Simulation summary

Calculations on monoclinic Ti5Pd5Pt2 in C2/m with r²SCAN yield a N(E_F) including spin-orbit coupling of 0.76 per eV per atom.
Calculations on HfTiCr4 in F-43m with r²SCAN yield a N(E_F) including spin-orbit coupling of 0.50 per eV per atom and a SOC-corrected cohesive energy of 4.01 eV atom⁻¹.
With r²SCAN, we obtain for Gd2Pd3PtSn2 in P3m1 a N(E_F) including spin-orbit coupling of 0.48 per eV per atom.
With r²SCAN, we obtain for HfZrSi2 in P21/m a N(E_F) including spin-orbit coupling of 0.20 per eV per atom and a SOC-corrected cohesive energy of 6.15 eV atom⁻¹.
Calculations on tetragonal TiRh2Pt in P4/mmm with r²SCAN yield a N(E_F) including spin-orbit coupling of 0.51 per eV per atom and a SOC-corrected cohesive energy of 5.89 eV atom⁻¹.
With r²SCAN, we obtain for NbRh5Pt6 in Immm a N(E_F) including spin-orbit coupling of 1.22 per eV per atom and a SOC-corrected cohesive energy of 5.55 eV atom⁻¹.
With r²SCAN, we obtain for monoclinic In8GaBi2 in C2/m a N(E_F) including spin-orbit coupling of 0.44 per eV per atom.
With r²SCAN, we obtain for rhombohedral Ca3Pt7Si2 in R-3m a N(E_F) including spin-orbit coupling of 0.34 per eV per atom and a SOC-corrected cohesive energy of 5.29 eV atom⁻¹.